Calculated properties

fluorinated wurtzite ZnO(10-10), with 11.9 F per nm², surface Zn atom (bonded to 3 F and O; 1.4 Å below the surface's top heavy atom; one of 4 alike); r2SCAN ΔSCF on r2SCAN+rVV10 geometries (remark: its lab check passed, but had no case like this; the surface is metastable, as it has a lower form); Zn 2p3/2 BE shift from the substrate signal: 0.83 eV; initial-state contribution to the Zn 2p3/2 core-level shift relative to the substrate peak: -0.10 eV; core-hole screening contribution to the Zn 2p3/2 BE shift relative to the substrate signal: 0.93 eV
gaseous CoCp(C2H4)2⁻, doublet, anion of: (cyclopentadienyl)bis(ethylene)cobalt; ωB97X-D3(BJ); ZPE: 5.107 eV
amorphous SiBCN with 8 at.% H (Si<sub>28</sub>B<sub>24</sub>N<sub>54</sub>C<sub>8</sub>H<sub>10</sub> model), reaction Si-N + H2 → Si-H + H-N of one molecule with one Si-N bond, one typical reaction site, bond length 1.75 Å, first shell of the attacked Si: 4 N, of the leaving N: 1 B and 2 Si at 109° and 129° to the bond; transition-state theory on r2SCAN+rVV10 (remark: not checked against measurements; the glass is a bond-switching model; the attacked bond doesn't fully break; no tunnelling or back reaction); log10 prefactor (s⁻¹, incl. ZPE term, 25 °C): 11.9; log10 prefactor (s⁻¹, incl. ZPE term, 400 °C): 11.9; log10 prefactor (s⁻¹, incl. ZPE term, 900 °C): 11.8
a 6-atom Mo cluster on bare Si(100), with buckled dimers (p(2×2)), lowest form found, unreacted with the surface; PBEsol (remark: the same calculation in r2SCAN+rVV10 missed its lab check; an atom lies within the surface; may include a change of the surface itself; rests on an intact structure that is metastable against reacting with the surface; a cluster reacted with the surface in this method; the flat form isn't level); binding energy per atom relative to isolated adatoms (positive = bound): 0.36 eV; dissociation energy for loss of one atom as an isolated adatom: 0.50 eV; energy per atom relative to the bulk metal: 1.15 eV; per-atom atomisation energy of the adsorbed cluster into gas-phase atoms, leaving the clean slab: 5.97 eV; energy required to break up into separate 3- and 3-atom clusters on the surface: 1.38 eV
BuPO3H2 adsorbed on bare Ru(0001), intact molecule, surface coverage 0.63 nm^-2; vdW-DF2; closest bonding distance of adsorbate O to surface Ru: 2.25 Å
Si<sub>27</sub>C<sub>18</sub>O<sub>45</sub>H<sub>54</sub> model of organosilicate glass (SiCOH) with a methyl-to-silicon ratio of 2:3, one Ar atom, lowest-energy site in one cell, centered 2.81 Å from the nearest atom of the pristine glass, shortest contact Ar–H 2.90 Å; rev-vdW-DF2 on r2SCAN+rVV10 geometries (remark: not checked against measurements; the glass is a bond-switching model); incorporation energy E<sub>inc</sub> (free-gas reference, negative means bound): -0.19 eV
peracetic acid oxidation of the Si-H bond of Si(OH)<sub>3</sub>-H in water, 3 additional explicit water molecules, 1 M etchant, stepwise oxidation, alternative to the lowest pathway found; LC-ωPBE-D3(BJ)/SMD//B3LYP-D4 (remark: this method missed its lab check); overall free-energy barrier ΔG‡ (25 °C, largest climb from the reactants or any earlier minimum): 118.4 kJ mol⁻¹
InGaZnO4 (P2/m), Si on Ga's site next to interstitial F, Ga and Zn ordered in rows, charge +1, spin 1/2, about C1 symmetry, nucleus: O with 1 Ga at 1.82 Å and 1 Zn at 2.00 Å, with the most spin; r2SCAN on HSE06 geometries (remark: a lower, rearranged state exists; in a test radical the isotropic part was over 25% off the all-electron value); ¹⁷O isotropic hyperfine coupling constant: -78.1 MHz; oxygen-17 anisotropic hyperfine constant b, defined by A∥ = a + 2b: -92.5 MHz
gaseous MoO2Cl2(OMe2), name: dichloro(dimethyl ether)dioxomolybdenum; ωB97M-V//ωB97X-D3(BJ); adiabatic minus vertical energy of the cation (relaxed cation is a loose complex of fragments): -1.05 eV; anion relaxation energy, E(relaxed) − E(at neutral geometry), for an anion in loosely bound fragments: -0.99 eV
the gas-phase dissociative electron attachment e⁻ + IrO(OH)2 → IrO(OH)⁻ + OH; CCSD(T)//ωB97X-D3(BJ) (remark: not checked against measurements); thermochemical reaction threshold ΔE(0 K): 0.87 eV
gas-phase reaction e + BHBr<sub>2</sub> → BHBr + Br⁺ + 2e; B2GP-PLYP-D3(BJ)//ωB97X-D3(BJ) (remark: not checked against measurements); thermochemical reaction threshold ΔE(0 K): 16.01 eV
m-HfO<sub>2</sub>(-111) with surface hydroxyls present as bridging OH (2.3 nm⁻²) and terminal OH (2.3 nm⁻²), tetrakis(dimethylamido)hafnium adsorbed, simulation cell cross-section 1.31 nm²; ωB97M-V//r2SCAN+rVV10 (remark: not checked against measurements); non-dissociative adsorption energy (negative if bound): -3.34 eV
the gas-phase reaction NiCl2(thf) → NiCl2 + THF, thf: tetrahydrofuran; PBE0-D3(BJ) (remark: this method missed its lab check); BDE_298: 94.5 kJ mol⁻¹; reaction entropy at a temperature of 298 K and a pressure of 1 bar: 137 J/(mol K)
free pair of neutral oxygen and manganese atoms, lowest-energy state found, with respect to the isolated atoms; scalar-relativistic LDA (remark: not checked against measurements); interatomic potential energy U(r) at r = 0.4 Å: 825.9 eV; interatomic potential energy U(r) at r = 0.45 Å: 591.1 eV; interatomic potential energy U(r) at r = 0.5 Å: 418.0 eV; interatomic potential energy U(r) at r = 0.6 Å: 210.6 eV; interatomic potential energy U(r) at r = 0.7 Å: 109.8 eV; interatomic potential energy U(r) at r = 0.8 Å: 58.99 eV
N occupying the oxygen site in amorphous 2:1:2 In-Ga-Zn oxide, charge +1, as N bonded to an O, with O bonded to Ga at 1.98 Å, In at 2.26 Å, In at 2.42 Å, and N bonded to Ga at 1.95 Å, In at 2.18 Å, In at 2.25 Å; r2SCAN (remark: a learned potential made the glass); r(O–N): 1.566 Å; highest harmonic frequency from a partial Hessian of the defect atoms only: 699 1/cm; Bader charge of that O: -0.89 e; Bader charge of that N: -0.92 e
gas-phase dissociative ionization e⁻ + InMeI → InMe⁺ + I + 2 e⁻; B2GP-PLYP-D3(BJ)//ωB97X-D3(BJ) (remark: not checked against measurements); thermochemical reaction threshold ΔE(0 K): 9.01 eV